Compound & System & Theory & Remark & Activation energy from the adsorbed reactant [eV] \\
\hline
the reaction PtF6* → PtF5* + F* on Si-terminated PtSi(011) (axes b < a < c) precovered with 5.1 F per nm² & 1.58 nm² cell & r2SCAN+rVV10//rev-vdW-DF2 & the same calculation in rev-vdW-DF2 missed its lab check on clean surfaces' barriers; the surface itself rearranges; an adsorbed state may be short-lived; the barrier may be too high, as the path starts above the reactants' lowest state; the layer rearranges into a higher form than its reference, and a lower one may exist; a lower path, on which other bonds change too, may exist; further bonds break past the saddle & 0.62 \\